Computed values

crystal  case  theory  remark  lg(k/s⁻¹) per bond from Eyring theory at 80 °C and c(etchant) = 1 mol/L
the aqueous cleavage of the Si-Si bond of Si(OH)3-SiH2OH (a cluster model of silicon) by OH⁻  3 further explicit waters, etchant at 1 mol/L, associative path  DLPNO-CCSD(T)/CBS//B3LYP-D4 plus ωB97M-V/SMD solvation  this method missed its lab check; the change with temperature is unreliable  5.4